Crystal & Space group & Functional & Onset of strong absorption (10 per μm) [eV] & Reflectance at 589 nm [%] & Refractive index at 589 nm & Extinction coefficient at 589 nm & Refractive index at 193 nm & Extinction coefficient at 193 nm \\
\hline
VPO5 & P4/nmm & TASK & 2.841 & 13.66 & 2.172 & 0.000 & 2.186 & 0.879 \\
tetragonal Pb$_2$ZrSnO$_6$ & P4/mmm, tetragonal & GW (G0W0 from HSE06) & 4.533 & 16.78 & 2.388 & 0.000 & 2.480 & 1.279 \\